intermetallic Ti5WSn2 [I4/mmm, #139] / r²SCAN / average atomic basin volume of titanium from Bader analysis 12.6 Å³ / average atomic basin volume of tungsten from Bader analysis 26.9 Å³ / average atomic basin volume of tin from Bader analysis 25.4 Å³